[hybrid DFT (HSE06)] CrZn4(110) (space group I4/m, tetragonal), 4.2 Å film: density of electronic states g(E) within roughly 0.2 eV on either side of the Fermi level = 0.347 states/eV per atom, spin polarisation of the electronic states near the Fermi level = -6.23 %, largest single-site spin moment (m_max) = 3.832 μB
[DFT (r2SCAN)] Mg4FeRh5 (space group P4/mmm, tetragonal): density of electronic states g(E) within roughly 0.2 eV on either side of the Fermi level = 0.411 states/eV per atom, spin polarisation of the electronic states near the Fermi level = 2.06 %, largest single-site spin moment (m_max) = 3.475 μB
[HSEsol] Y3Te2S2(001) (space group C2/m, monoclinic), 7.2 Å film: density of electronic states g(E) within roughly 0.2 eV on either side of the Fermi level = 0.306 states/eV per atom
[DFT (r2SCAN)] NbCu2, (110) slab, about 10 Å thick ({100} on the underlying cubic axes), with Ag for the outermost Cu: density of electronic states g(E) within roughly 0.2 eV on either side of the Fermi level = 0.717 states/eV per atom
[DFT (r2SCAN)] Rh4Pt(100) (space group I4/m, tetragonal), 9.0 Å film: density of electronic states g(E) within roughly 0.2 eV on either side of the Fermi level = 1.499 states/eV per atom
[r2SCAN+SOC] YScAs(001) (space group P4/nmm, tetragonal), 15.5 Å film: density of electronic states g(E) within roughly 0.2 eV on either side of the Fermi level = 0.875 states/eV per atom
[DFT (r2SCAN)] Zr4AuIn3 (space group P4/mmm, tetragonal): density of electronic states g(E) within roughly 0.2 eV on either side of the Fermi level = 0.641 states/eV per atom
[DFT (PBEsol)] Pt8Ag(100) (space group I4/mmm, tetragonal), 5.0 Å film: density of electronic states g(E) within roughly 0.2 eV on either side of the Fermi level = 1.448 states/eV per atom